Calculated properties

Crystal	Case	Theory	Remark	Lowest principal value of the elastic dipole (positive if it expands the crystal) (charge 0) [eV]	Middle principal value of the elastic dipole (positive if it expands the crystal) (charge 0) [eV]	Highest principal value of the elastic dipole (positive if it expands the crystal) (charge 0) [eV]
baddeleyite (ZrO₂)	vacancy on the oxygen sublattice, ground-state configuration in each charge state	r2SCAN	not checked against measurements	-2.3	-0.2	0.0